According to PET-OMat-S (machine-learned potential), trigonal WGaBiO6 (P312) has an elastic constant C44 of 63.29 GPa, a Poisson's ratio (Voigt–Reuss–Hill average) of 0.308, an aggregate compressional wave velocity V_P of 5.250 km s⁻¹, a polycrystalline transverse sound velocity of 2.766 km s⁻¹ and a Debye characteristic temperature from elastic data of 389.1 K.
According to PET-OMAD-S (machine-learned potential), SrCaS2 (R-3m) has an elastic constant C44 of 43.94 GPa, a Poisson's ratio (Voigt–Reuss–Hill average) of 0.238, an aggregate compressional wave velocity V_P of 5.614 km s⁻¹, a polycrystalline transverse sound velocity of 3.292 km s⁻¹ and a Debye characteristic temperature from elastic data of 374.5 K.
According to SevenNet-0 (machine-learned potential), Sc3Ru2Ir (P4/mmm) has an elastic constant C44 of 34.50 GPa, a Poisson's ratio (Voigt–Reuss–Hill average) of 0.377, an aggregate compressional wave velocity V_P of 4.806 km s⁻¹, a polycrystalline transverse sound velocity of 2.133 km s⁻¹ and a Debye characteristic temperature from elastic data of 280.6 K.
At the PET-OMat-S (machine-learned potential) level, tetragonal B2NP (P-4m2) shows an elastic constant C44 of 210.5 GPa, a Poisson's ratio (Voigt–Reuss–Hill average) of 0.160, an empirically predicted hardness H_V of 29.19 GPa, an aggregate compressional wave velocity V_P of 12.22 km s⁻¹, a polycrystalline transverse sound velocity of 7.772 km s⁻¹ and a Debye characteristic temperature from elastic data of 1240 K.
At the PET-OMAD-S (machine-learned potential) level, tetragonal AlZn2Nb (P4/mmm) shows an elastic constant C44 of 92.96 GPa, a Poisson's ratio (Voigt–Reuss–Hill average) of 0.229, an aggregate compressional wave velocity V_P of 5.759 km s⁻¹, a polycrystalline transverse sound velocity of 3.413 km s⁻¹ and a Debye characteristic temperature from elastic data of 458.4 K.
According to PET-OMat-S (machine-learned potential), MgPt2Al (I4/mmm) has an elastic constant C44 of 78.98 GPa, a Poisson's ratio (Voigt–Reuss–Hill average) of 0.335, an aggregate compressional wave velocity V_P of 4.394 km s⁻¹, a polycrystalline transverse sound velocity of 2.187 km s⁻¹ and a Debye characteristic temperature from elastic data of 295.4 K.
According to PET-OMAD-S (machine-learned potential), tetragonal Ga2ZnAuSr (I-4m2) has an elastic constant C44 of 29.84 GPa, a Poisson's ratio (Voigt–Reuss–Hill average) of 0.307, an aggregate compressional wave velocity V_P of 3.569 km s⁻¹, a polycrystalline transverse sound velocity of 1.884 km s⁻¹ and a Debye characteristic temperature from elastic data of 229.8 K.
At the MACE-MPA-0 (machine-learned potential) level, tetragonal Cd2CaGeSi (I4mm) shows an elastic constant C44 of 2.14 GPa and a Poisson's ratio (Voigt–Reuss–Hill average) of 0.414.
According to SevenNet-l3i5 (machine-learned potential), Ca3SeC3 (P-6m2) has an elastic constant C44 of 22.56 GPa, a Poisson's ratio (Voigt–Reuss–Hill average) of 0.295, an aggregate compressional wave velocity V_P of 5.496 km s⁻¹, a polycrystalline transverse sound velocity of 2.962 km s⁻¹ and a Debye characteristic temperature from elastic data of 367.4 K.
According to DFT-HSE06, tetragonal CuPdMnGe2 (I-4m2) has an elastic constant C44 of 6.30 GPa and a maximum site-projected spin moment of 4.502 μB.
At the DFT-HSE06 level, cubic RhMnTe (F-43m) shows an elastic constant C44 of 34.91 GPa, a maximum site-projected spin moment of 4.375 μB, a Poisson's ratio (Voigt–Reuss–Hill average) of 0.376, an aggregate compressional wave velocity V_P of 4.366 km s⁻¹, a polycrystalline transverse sound velocity of 1.945 km s⁻¹ and a Debye characteristic temperature from elastic data of 243.3 K.
According to PET-OMat-S (machine-learned potential), rhombohedral In4Au2Ni (R-3m) has an elastic constant C44 of 26.20 GPa, a Poisson's ratio (Voigt–Reuss–Hill average) of 0.392, an aggregate compressional wave velocity V_P of 2.924 km s⁻¹, a polycrystalline transverse sound velocity of 1.231 km s⁻¹ and a Debye characteristic temperature from elastic data of 147.2 K.
According to PET-OMAD-S (machine-learned potential), Na2InBiI6 (R3) has an elastic constant C44 of 5.97 GPa, a Poisson's ratio (Voigt–Reuss–Hill average) of 0.367, an aggregate compressional wave velocity V_P of 2.011 km s⁻¹, a polycrystalline transverse sound velocity of 0.921 km s⁻¹ and a Debye characteristic temperature from elastic data of 89.97 K.
At the PET-MAD-S 1.6 (machine-learned potential) level, trigonal TiGe3C4 (P3m1) shows an elastic constant C44 of 76.40 GPa, a Poisson's ratio (Voigt–Reuss–Hill average) of 0.229, an aggregate compressional wave velocity V_P of 7.620 km s⁻¹, a polycrystalline transverse sound velocity of 4.520 km s⁻¹ and a Debye characteristic temperature from elastic data of 645.9 K.
According to SevenNet-l3i5 (machine-learned potential), tetragonal ordered Cs0.5Rb0.5LiSe (P4mm) has an elastic constant C44 of 10.79 GPa, a Poisson's ratio (Voigt–Reuss–Hill average) of 0.241, an aggregate compressional wave velocity V_P of 3.024 km s⁻¹, a polycrystalline transverse sound velocity of 1.766 km s⁻¹ and a Debye characteristic temperature from elastic data of 190.7 K.
At the PET-OMat-S (machine-learned potential) level, rhombohedral Zn3Cd3MgS7 (R3m) shows an elastic constant C44 of 19.80 GPa, a Poisson's ratio (Voigt–Reuss–Hill average) of 0.326, an aggregate compressional wave velocity V_P of 4.692 km s⁻¹, a polycrystalline transverse sound velocity of 2.382 km s⁻¹ and a Debye characteristic temperature from elastic data of 279.2 K.